- reconstructed, F-bearing fluorinated monoclinic HfO2(-111) surface with 3.1 HF adsorbed per nm², 1.31 nm² cell: r²SCAN+rVV10 (remark: a rebuilt layer, which a real surface needn't reach; from a provisional projection) ICOHP before modification, averaged over the intact back bonds between Hf and lifted surface O bound to 2 added H -6.05 eV, avg. intact O-Hf back-bond ICOHP (after modification, lifted surface O bonded to 2 added H) -3.83 eV